| Crystal | Case | Functional | Remark | Lowest principal static permittivity | Middle principal static permittivity | Highest principal static permittivity |
|---|---|---|---|---|---|---|
| rutile cell of 8 TiO$_{2}$ formula units in which silicon replaces 1 of the titanium atoms | single-domain C2/m phase at 0 K, (110) thin film with 0% in-plane biaxial strain, axes as in undistorted rutile, a ≤ b, strain held fixed | r2SCAN+rVV10 with PBEsol's Born charges and ε∞ | this method missed its lab check; for one orientation of the dopants; undoped rutile TiO2 comes out much too soft | 77.9 | 91.9 | 119 |
| perovskite-type SrTiO$_{3}$ | (110) film at -3% biaxial strain, space group Imm2, pseudocubic axes a ≤ b, single domain at 0 K and fixed strain | r2SCAN+rVV10 with PBEsol's Born charges and ε∞ | this method missed its lab check; a very soft mode makes the permittivity uncertain normal to the film; functionals disagree on whether it's polar; the cell is polar, so this may be a frozen ferroelectric's response; omits the quantum motion that keeps real SrTiO3 non-polar | 74.2 | 284 | 580 |